Computed values

Task: estimate the GGA-PBE result for NbAlN<sub>2</sub> (P-3m1) (-2.4% biaxial strain in the (0001) plane).
Answer: cell volume per atom 9 Å³ per atom

Task: estimate the PET-OMat-S (machine-learned potential) result for TiO<sub>2</sub> (Pnma) (+0.75% shear strain between [100] and [001]).
Answer: strain energy per atom 0.083 meV/atom and σ<sub>shear</sub> 0.164 GPa